Task: estimate the DFT (r2SCAN) result for O at the coincidence interface of Mo(110) with N-terminated WC-type TaN(0001) (most stable interstitial site, one solute atom per 1.05 nm², matched at 15:14 surface cells, rotated by 0.4°, TaN strained by 1.4% and -0.7%) (remark: not checked against measurements; an idealized interface, with no sites tried inside the TaN).
Answer: segregation energy from an interstitial site in bulk Mo (negative if bound) -2.38 eV

Q: What does DFT-PBEsol give for B impurity at the bcc-Mo Σ13(431)[-111] STGB (one solute atom per 1.01 nm²) (remark: the same calculation in r2SCAN missed its lab check)?
A: The segregation energy from an interstitial site in bulk Mo (negative if bound) (most stable site) is -2.59 eV.

Task: estimate the DFT-PBEsol result for H segregated to the coincidence interface between Mo(001) and TiN(001) (one solute atom per 0.79 nm², matched at 8:9 surface cells, rotated by 45°, TiN strained by -0.7% and -0.7%) (remark: not checked against measurements; an idealized interface, with no sites tried inside the TiN).
Answer: segregation energy from an interstitial site in bulk Mo (negative if bound) (most stable site) -0.79 eV

Task: estimate the DFT (r2SCAN) result for O at the coincidence interface of Mo(110) with Si-terminated 3C-SiC(111) (one solute atom per 0.84 nm², matched at 6:5 surface cells, rotated by 19.5°, SiC strained by 2.3% and 0.2%) (remark: not checked against measurements; an idealized interface, with no sites tried inside the SiC).
Answer: segregation energy from an interstitial site in bulk Mo (negative if bound) (most stable site) -2.41 eV

Task: estimate the DFT (r2SCAN) result for carbon at the coincidence-lattice interface of molybdenum (110) with the (0001) face of β-phase Si3N4 (one solute atom per 1.05 nm², matched at 15:2 surface cells, rotated by 19.5°, Si3N4 strained by 3.6% and 1.5%) (remark: not checked against measurements; an idealized interface, with no sites tried inside the Si3N4).
Answer: segregation energy from an interstitial site in bulk Mo (negative if bound) (most stable site) -1.68 eV